Calculated properties

Within SevenNet-0 (machine-learned potential), the delta′-dititanium nitride(001) surface (4.4 Å film) is found to have a surface energy of 1.8 J/m2.

The (110) surface of BaSrBiCl (space group P4/mmm) (13.2 Å film) was studied in PBEsol, where its mean distance to the nearest neighbour equals 3.219 Å, its distance between the film's outermost nuclei equals 10.40 Å and its shortest distance between two atoms equals 3.092 Å.

the monoclinic Ge1 N2 O1 Si1(100) surface (space group No. 4) (19.2 Å film) was studied in LDA, where its ionization energy equals 7.2 eV.

A neutral Al-on-Sb antisite (site 2 of 3) in Ga3AlAsSb3 (space group R3m) (32-atom cell, from the pure elements) was studied in rev-vdW-DF2 (remark: doubtful: it includes the strain energy of another functional's geometry), where its formation energy equals 0.8 eV.

A free-standing 2D crystal of trigonal S1 Se1 Si1 (space group No. 156) (5 layers) was studied in r²SCAN+D3(BJ) (remark: doubtful), where its ionization energy equals 6.2 eV.

A neutral Sb-site vacancy (site 2 of 3) in trigonal Al6 As2 P1 Sb3 (space group No. 156) (48-atom cell) was studied in PBEsol, where its mean outward shift of the defect site's first shell of neighbours equals -0.337 Å and its largest shift of a host atom equals 0.461 Å.

Substitutional N on the O site (4-fold site) in rhombohedral ordered In₀.₅Al₁.₅O₃ (space group No. 146) (8.33% N) was studied in HSE06@PBE, where its theoretical widest gap near the Fermi level equals 2.151 eV, its theoretical gap between filled and empty levels equals 1.806 eV, its net spin moment of the cell equals 1 μB and its largest spin moment on one atom equals 0.264 μB.

tetragonal In1 N3 Sc1 Y1 (space group No. 107) was studied in r2SCAN (remark: doubtful), where its mean electron effective mass equals 0.34 m_e.